Within DFT-LDA, cation-codoped polar orthorhombic Hf0.5Zr0.5O2 containing Sc (6.25% of cation sites) and P (6.25% of cation sites) (cell and ions relaxed to zero stress, single Hf14Zr14Sc2P2O64 SQS cell, single-domain state, 1 along the long axis, 3 along P measured from the fluorite phase) (remark: not checked against measurements; linear only in small strains; functionals disagree widely) is found to have a piezoelectric constant d33,f of a clamped film (along c) of -1.82 pm/V.
N-substituted o-Hf0.5Zr0.5O2 (Pca2₁, polar) with N on 3.12% of anion sites and compensating vacancies on 1.56% of O sites (single-domain (111) epitaxial film at -2% in-plane biaxial strain, single Hf16Zr16O61N2 SQS, 1 ∥ long axis, 3 ∥ polarization defined relative to the fluorite phase) was studied in r2SCAN meta-GGA (remark: not checked against measurements), where its piezoelectric constant d33,f of a clamped film (along its normal) equals -2.84 pm/V.
Within r2SCAN meta-GGA, polar orthorhombic (Pca21) HfO2 with N on 3.12% of the anion sites and compensating vacancies on 1.56% of the O sites ((001) film at 0% biaxial strain, Hf32O61N2 cell, single domain, axis 1 the long one and 3 along the polarization as counted from fluorite) (remark: not checked against measurements) is found to have a piezoelectric constant d33,f of a clamped film (along its normal) of -2.35 pm/V.
Within r2SCAN+rVV10, polar orthorhombic (Pca21) Hf0.5Zr0.5O2 with Al on 12.5% of the cation sites and Mo on 6.25% of the cation sites (stress-free, one quasi-random Hf13Zr13Al4Mo2O64 cell, single domain, axis 1 the long one and 3 along the polarization as counted from fluorite) (remark: not checked against measurements) is found to have a piezoelectric constant d33,f of a clamped film (along c) of -6.12 pm/V.
Within DFT (PBEsol), polar orthorhombic (Pca21) HfO2 with Ba on 6.25% of the cation sites and compensating vacancies on 3.12% of the O sites ((111) film at +2% biaxial strain, one quasi-random Hf30Ba2O62 cell, single domain, axis 1 the long one and 3 along the polarization as counted from fluorite) (remark: not checked against measurements; the polar phase is strongly distorted; functionals disagree widely) is found to have a piezoelectric constant d33,f of a clamped film (along its normal) of 2.50 pm/V.
Within r2SCAN meta-GGA, cation-codoped polar orthorhombic HfO2 containing Si (3.12% of cation sites) and Ce (3.12% of cation sites) (cell and ions relaxed to zero stress, single Hf30SiCeO64 SQS cell, single-domain state, 1 along the long axis, 3 along P measured from the fluorite phase) (remark: not checked against measurements) is found to have a piezoelectric constant d33,f of a clamped film (along c) of -3.68 pm/V.
Within r2SCAN meta-GGA, polar orthorhombic (Pca21) HfO2 with Y on 12.5% of the cation sites and compensating vacancies on 3.12% of the O sites ((001) film at -2% biaxial strain, one quasi-random Hf28Y4O62 cell, single domain, axis 1 the long one and 3 along the polarization as counted from fluorite) (remark: not checked against measurements) is found to have a piezoelectric constant d33,f of a clamped film (along its normal) of -0.25 pm/V.
Pca2₁ HfO2 with 6.25% Lu on cation sites, compensated by vacancies on 1.56% of O sites (single-domain (111) epitaxial film at 0% in-plane biaxial strain, single Hf30Lu2O63 SQS, 1 ∥ long axis, 3 ∥ polarization defined relative to the fluorite phase) was studied in DFT (PBEsol) (remark: not checked against measurements), where its piezoelectric constant d33,f of a clamped film (along its normal) equals -1.48 pm/V.
Within HSE06 hybrid DFT, cation-codoped polar orthorhombic ZrO2 containing Ge (6.25% of cation sites) and Ce (6.25% of cation sites) (cell and ions relaxed to zero stress, single Zr28Ge2Ce2O64 SQS cell, single-domain state, 1 along the long axis, 3 along P measured from the fluorite phase) (remark: not checked against measurements; the polar phase is strongly distorted) is found to have a piezoelectric constant d33,f of a clamped film (along c) of -12.76 pm/V.
Within r2SCAN meta-GGA, polar orthorhombic (Pca21) ZrO2 with Ge on 6.25% of the cation sites and Sn on 6.25% of the cation sites (stress-free, one quasi-random Zr28Ge2Sn2O64 cell, single domain, axis 1 the long one and 3 along the polarization as counted from fluorite) (remark: not checked against measurements; the polar phase is strongly distorted) is found to have a piezoelectric constant d33,f of a clamped film (along c) of -8.87 pm/V.